Calculated properties

crystal, system, method, remark, result
GaN(0001) with three Cl for every four top Ga atoms, "recoil ejection of Cl from the surface, PKA: outermost Cl with 1 Cl–Ga bond to the surface, direction: outward normal, cell: 1.05 nm², temperature: 0 K", r²SCAN molecular dynamics, not checked against measurements, outward kinetic energy left to the Cl once it has escaped (estimated after a recoil of 4.642 eV) 0.21 eV; outward kinetic energy left to the Cl once it has escaped (estimated after a recoil of 6.274 eV) 1.86 eV
"initially bare Cu(110), then modified (added Cl: 16.7 per nm²)", "recoil ejection of Cl from the surface, kick along the outward normal to the Cl atom, which has 2 Cl-Cu bonds to the surface and lies 2.61 Å below the highest atom, 0.72 nm² cell at 0 K", r²SCAN molecular dynamics, not checked against measurements, outward kinetic energy left to the Cl once it has escaped (estimated after a recoil of 5.866 eV) 0.43 eV; outward kinetic energy left to the Cl once it has escaped (estimated after a recoil of 6.571 eV) 1.41 eV